{"compound": "AlB5N6", "space_group": "P-62m", "method": "rVV10", "average volume per atom [Å3/atom]": 9.8}
{"compound": "SnCo2Fe2Cu2Ge3", "space_group": "Pmm2", "method": "DFT (r2SCAN)", "remark": "doubtful", "average volume per atom [Å3/atom]": 13.6}
{"compound": "Pt2Au2Cu3", "space_group": "P-1", "method": "MACE-MPA-0 (machine-learned potential)", "average volume per atom [Å3/atom]": 14.9}
{"compound": "Ti4Ni3PtGe4", "space_group": "P-43m", "method": "r2SCAN+rVV10", "average volume per atom [Å3/atom]": 15.4}
{"compound": "Hg2NaRbBr6", "space_group": "R-3", "method": "DFT (PBEsol)", "average volume per atom [Å3/atom]": 36.3}
{"compound": "InTlCl6", "space_group": "C2", "method": "vdW-DF-C09", "average volume per atom [Å3/atom]": 26.4}
{"compound": "TiNi2Al", "space_group": "Fm-3m", "method": "SevenNet-l3i5 (machine-learned potential)", "average volume per atom [Å3/atom]": 12.7}
{"compound": "BeAg2SiTe2Se2", "space_group": "C2", "method": "SevenNet-l3i5 (machine-learned potential)", "average volume per atom [Å3/atom]": 26.0}
{"compound": "Mo2NbTi", "space_group": "Fm-3m", "method": "DFT (r2SCAN)", "average volume per atom [Å3/atom]": 16.2}
{"compound": "L12 Mg3In", "space_group": "Pm-3m", "method": "PET-OMAD-S (machine-learned potential)", "average volume per atom [Å3/atom]": 22.0}
{"compound": "Ba2MgAu6Al", "space_group": "R-3m", "method": "DFT (r2SCAN)", "average volume per atom [Å3/atom]": 25.1}
{"compound": "RuCs4O4", "space_group": "I4/m", "method": "hybrid DFT (HSE06)", "remark": "not the ground state", "average volume per atom [Å3/atom]": 25.2}
{"compound": "TiErSi", "space_group": "P4/nmm", "method": "DFT (r2SCAN)", "remark": "doubtful", "average volume per atom [Å3/atom]": 20.6}
{"compound": "Ga3Sr2", "space_group": "Cmcm", "method": "DFT (r2SCAN)", "average volume per atom [Å3/atom]": 27.9}
{"compound": "SrSiS3", "space_group": "Pm-3m", "method": "DFT (LDA)", "average volume per atom [Å3/atom]": 19.5}
{"compound": "SnHoMg", "space_group": "I4/mmm", "method": "PET-OMat-S (machine-learned potential)", "average volume per atom [Å3/atom]": 25.4}
{"compound": "Fe9S8", "space_group": "Fm-3m", "method": "DFT (PBEsol)", "remark": "doubtful", "average volume per atom [Å3/atom]": 13.4}
{"compound": "CuLaMgP2", "space_group": "P3m1", "method": "MACE-MPA-0 (machine-learned potential)", "average volume per atom [Å3/atom]": 20.6}
{"compound": "TaRb2F2Br4", "space_group": "C2/m", "method": "DFT (r2SCAN)", "average volume per atom [Å3/atom]": 30.0}
{"compound": "Ta4TiV3Fe4", "space_group": "P2/m", "method": "DFT (r2SCAN)", "average volume per atom [Å3/atom]": 13.9}
{"compound": "BaNiSb", "space_group": "P213", "method": "DFT (PBEsol)", "average volume per atom [Å3/atom]": 26.5}
{"compound": "Pt2TiHfSe6Te2", "space_group": "P1", "method": "r2SCAN+D3(BJ)", "average volume per atom [Å3/atom]": 24.3}
{"compound": "Mg4Rh8AlSi3", "space_group": "Pm-3m", "method": "DFT (r2SCAN)", "average volume per atom [Å3/atom]": 13.3}
{"compound": "Zn2AgCu3Ge2Se8", "space_group": "C2", "method": "DFT (r2SCAN)", "average volume per atom [Å3/atom]": 22.5}